DFT results

We ran r2SCAN on HSE06 geometries on O-site Se in alpha-Al2O3 (charge +1, spin 1/2, about C2 symmetry, nucleus: Se with 4 Al at 2.18 to 2.33 Å, part of the defect and with the most spin) (remark: this charge is never the stable one; the isotropic part lacks core polarization; in a test radical the isotropic part was over 25% off the all-electron value) and found that its isotropic ⁷⁷Se hyperfine coupling a is 75.5 MHz and its axial ⁷⁷Se hyperfine coupling b (A∥ = a + 2b) is 370 MHz. We ran hybrid DFT (HSE06) on Se on a lattice site paired with In on a lattice site in diamond cubic Si (space group Fd-3m, No. 227) (charge 0, spin 1/2, about C3v symmetry, nucleus: Se with 3 Si at 2.48 Å and 1 In at 2.74 Å, part of the defect, 2.48 Å from the atom with the most spin) (remark: probably depends on the cell's size; the isotropic part lacks core polarization; in a test radical the isotropic part was over 25% off the all-electron value) and found that its isotropic ⁷⁷Se hyperfine coupling a is 1353 MHz and its axial ⁷⁷Se hyperfine coupling b (A∥ = a + 2b) is 15.5 MHz. We ran r2SCAN on HSE06 geometries on O-site Se in β-Ga2O3 (space group C2/m, No. 12) (charge +3, spin 1/2, on the O site with 3 Ga at a mean 1.91 Å, about C1 symmetry, nucleus: Se with 1 O at 1.78 Å and 3 Ga at 2.51 to 2.89 Å, part of the defect and with the most spin) (remark: this charge is never the stable one; the isotropic part lacks core polarization; in a test radical the isotropic part was over 25% off the all-electron value) and found that its isotropic ⁷⁷Se hyperfine coupling a is 108 MHz and its axial ⁷⁷Se hyperfine coupling b (A∥ = a + 2b) is 341 MHz.